amorphous WO₃ with 4.1 × 10¹⁴ OH/cm² (model of W native oxide), MoO2Cl2 adsorbed on a full inhibitor layer of 3-hexyne (bound by hexyne + H* → C6H11*; 2.7 per nm²), 1.46 nm² cell by HSE06-D3(BJ)//r2SCAN+rVV10 (remark: not checked against measurements; one patch of a glass that a learned potential made) -> non-dissociative adsorption energy (negative if bound) -0.65 eV
native cobalt oxide, modelled as wurtzite CoO(0001) with 5.7 bridging OH/nm², reaction O-H* + SiMe2(NMe2)2 → O-SiMe2(NMe2)* + HNMe2 (SiMe2(NMe2)2 = bis(dimethylamino)dimethylsilane), 1.40 nm² cell by r2SCAN+rVV10 (remark: not checked against measurements) -> ΔEr for forming the adsorbed products from the non-interacting reactants -1.68 eV, ΔEr for non-interacting reactants going to non-interacting products -1.21 eV, desorption energy E_des of the gas-phase product 0.47 eV
bare Cu(111) slab, reaction HfCp(NMe2)3 → C11H22HfN3* + H* (by C-H scission; HfCp(NMe2)3 = (cyclopentadienyl)tris(dimethylamido)hafnium) at a full inhibitor layer of butanoic acid (bound by nPrCOOH → C4H7O2* + ½ H2; 6.1 per nm²), less one molecule per cell,, 1.48 nm² cell, gas at 10 Pa by transition-state theory on optB88-vdW//r2SCAN+rVV10 (remark: not checked against measurements; a higher saddle may lie on the way; an unconfirmed saddle; the inhibitors move aside, over an unknown barrier; with estimated vibrations) -> activation energy for reaction out of the adsorbed state from the Arrhenius equation at 250 °C 2.81 eV, base-10 logarithm of the unimolecular rate constant from the adsorbed state in s⁻¹ at 250 °C -14.3, log10 of the reactive uptake coefficient at 250 °C -26.5
(101)-oriented α-cristobalite SiO₂ capped with 4.9 NH₂ per nm² of surface, reaction N-H* + MoOCl4 → N-MoOCl3* + HCl, 1.63 nm² cell, gas at 10 Pa by transition-state theory on optB88-vdW//r2SCAN+rVV10 (remark: r2SCAN+rVV10 missed its lab check on sticking probabilities; the adsorbed by-product has given its proton to another atom; the slab has a lower form; the surface is metastable, as it has a lower form) -> log10 of the net turnover frequency in s⁻¹ at 150 °C, neglecting competing reactions 3.5, log10 of the net turnover frequency in s⁻¹ at 250 °C, neglecting competing reactions 3.3, log10 of the net turnover frequency in s⁻¹ at 350 °C, neglecting competing reactions 2.6, log10 of the net turnover frequency in s⁻¹ at 450 °C, neglecting competing reactions 2.0
bare Co(0001) slab, reaction CoCp(CO)2 → Co(CO)2* + C5H5* (CoCp(CO)2 = dicarbonyl(cyclopentadienyl)cobalt), 0.84 nm² cell, gas at 10 Pa by transition-state theory on rev-vdW-DF2//r2SCAN+rVV10 (remark: this method missed its lab check on sticking probabilities; a higher saddle may lie on the way; a lower path may exist; a structure isn't fully relaxed; an unconfirmed saddle; other bonds change too; with estimated vibrations) -> base-10 logarithm of the unimolecular rate constant from the adsorbed state in s⁻¹ at 250 °C 10.4
Ge(100)-(2×1):H with one H per dimer atom, reaction Ge-H* + Hf(NMe2)4 → Ge-Hf(NMe2)3* + HNMe2 (Hf(NMe2)4 = tetrakis(dimethylamido)hafnium), 1.28 nm² cell by rev-vdW-DF2//r2SCAN+rVV10 (remark: not checked against measurements) -> ΔEr for forming the adsorbed products from the non-interacting reactants -0.80 eV, ΔEr for non-interacting reactants going to non-interacting products -0.45 eV, desorption energy E_des of the gas-phase product 0.34 eV
TiN(100) (clean surface), tetrakis(tert-butoxo)hafnium adsorbed, 1.78 nm² cell by r2SCAN+rVV10 -> nearest-neighbour distance from the molecule's Hf to surface N 1.99 Å, nearest-neighbour distance from the molecule's O to surface Ti 2.23 Å, maximum relative elongation of the molecule's Hf–O bonds on adsorption 9 %, net Bader charge of the adsorbed molecule -0.59 e
amorphous HfO₂ film surface with an areal OH density of 6.7/nm², reaction O-[C4H12NSi]* + Hf(OiPr)4 → O-Hf(OiPr)3* + [C4H12NSi]OiPr (Hf(OiPr)4 = tetraisopropoxohafnium) at a full inhibitor layer of bis(dimethylamino)dimethylsilane (bound by SiMe2(NMe2)2 + H* → SiC4H12N* + C2H7N; 1.7 per nm²), less one molecule per cell,, 1.19 nm² cell, gas at 10 Pa by transition-state theory on ωB97M-V//r2SCAN+rVV10 (remark: not checked against measurements; crowded by its periodic images; one patch of a glass that a learned potential made; with estimated vibrations) -> base-10 logarithm of the unimolecular rate constant from the adsorbed state in s⁻¹ at 250 °C -1.6
Ru(0001) with a (2×2) overlayer of 0.25 ML O in hcp hollow sites, reaction HfCl4 → HfCl3* + Cl* at a full inhibitor layer of aniline (bound by aniline → C6H6N* + ½ H2; 4.0 per nm²), 1.76 nm² cell, gas at 10 Pa by transition-state theory on r2SCAN+rVV10 (remark: not checked against measurements; an inhibitor lifts off the surface, over an unknown barrier; from a constrained structure, not a true saddle; includes a rearrangement of the surface; other bonds change too; the inhibitors move aside, over an unknown barrier; the product can fall back, so it assumes a further step that takes 1 s; the top may be a constrained point on the way into the layer; with estimated vibrations) -> log10 of the net turnover frequency in s⁻¹ at 150 °C, neglecting competing reactions -5.5, log10 of the net turnover frequency in s⁻¹ at 250 °C, neglecting competing reactions -6.4, log10 of the net turnover frequency in s⁻¹ at 350 °C, neglecting competing reactions -7.5
Mo(110), with half a layer of O in threefold hollows (2×1), reaction Ru(EtCp)2 → C14H17Ru* + H* (by C-H scission, on the surface's metal atoms; Ru(EtCp)2 = bis(ethylcyclopentadienyl)ruthenium) at a full inhibitor layer of butanethiol (bound by BuSH → C4H9S* + ½ H2; 5.0 per nm²), less one molecule per cell,, 1.82 nm² cell, gas at 10 Pa by transition-state theory on r2SCAN+rVV10 (remark: not checked against measurements; an unconfirmed saddle; assumes that the H is carried off; the reference layer relaxed to a lower form; with estimated vibrations) -> log10 of the net turnover frequency in s⁻¹ at 150 °C, neglecting competing reactions -19.2, log10 of the net turnover frequency in s⁻¹ at 250 °C, neglecting competing reactions -15.7, log10 of the net turnover frequency in s⁻¹ at 350 °C, neglecting competing reactions -13.3
hydroxylated monoclinic ZrO₂(-111) (4.5 bridging OH per nm²) bearing the product of O-H* + MoO₂Br₂ → O-MoO₂Br* + HBr, reaction MoO2Br* + H2 → MoHOBr(OH)*, 1.33 nm² cell, gas at 10 Pa by transition-state theory on ωB97M-V//r2SCAN+rVV10 (remark: not checked against measurements; with estimated vibrations) -> base-10 logarithm of the unimolecular rate constant from the adsorbed state in s⁻¹ at 250 °C -6.4
hydroxylated (0001) face of hexagonal wurtzite ZnO with OH in bridging positions at 5.6 groups per nm², reaction Ru(tmm)(CO)3 → RuC7H6O3* (in which the surface's O-H bond parts; Ru(tmm)(CO)3 = tricarbonyl(trimethylenemethane)ruthenium) at a full inhibitor layer of (dimethylamino)trimethylsilane (bound by SiMe3(NMe2) + H* → SiC3H9* + C2H7N; 2.8 per nm²), less one molecule per cell,, 1.44 nm² cell by rev-vdW-DF2//r2SCAN+rVV10 (remark: not checked against measurements; other bonds change too; the polar slab has an unscreened field) -> ΔEr for forming the adsorbed products from the non-interacting reactants -0.90 eV
hexagonal La₂O₃(0001) surface with a hydroxyl density of 10.0 OH/nm², reaction O-H* + HfCp(NMe2)3 → O-Hf(C5H5)(NMe2)2* + HNMe2 (HfCp(NMe2)3 = (cyclopentadienyl)tris(dimethylamido)hafnium), 1.20 nm² cell by HSE06-D3(BJ)//r2SCAN+rVV10 (remark: r2SCAN+rVV10 missed its lab check on barriers; the slab has a lower form; the surface has many forms, and lower ones may exist) -> transition-state energy relative to the separated reactants -1.31 eV
bare WC(0001), ending in W, (cyclopentadienyl)tris(dimethylamido)hafnium adsorbed, 0.88 nm² cell, gas at 10 Pa by transition-state theory on optB88-vdW//r2SCAN+rVV10 (remark: not checked against measurements) -> log10 of the equilibrium site occupancy (fraction of sites) by the intact molecule at 250 °C, neglecting reactions 0.0
unpassivated (010)-oriented NiSi (Pnma axes, with b the smallest lattice constant), MoO2Cl2 adsorbed on a full inhibitor layer of butanethiol (bound by BuSH → C4H9S* + H*; 4.4 per nm²), less one molecule per cell,, 1.13 nm² cell by r2SCAN+rVV10 (remark: it binds more strongly between the inhibitors; the reference layer relaxed to a lower form; the slab has a lower form) -> nearest-neighbor distance from the molecule's O to inhibitor H 2.47 Å, z(Mo, precursor) − z(top heavy atom, undisturbed layer) 1.5 Å, net Bader charge of the adsorbed molecule -0.32 e
bare W(110) slab, Mo(CO)6 adsorbed on a full inhibitor layer of (dimethylamino)dimethyl(octyl)silane (bound by SiMe2(nOct)(NMe2) → SiC11H26N* + CH3*; 1.3 per nm²), less one molecule per cell,, 1.48 nm² cell by transition-state theory on r2SCAN+rVV10 (remark: not checked against measurements; with estimated vibrations) -> log10 k_des (k_des in s⁻¹) for desorption of the intact molecule at 150 °C 11.6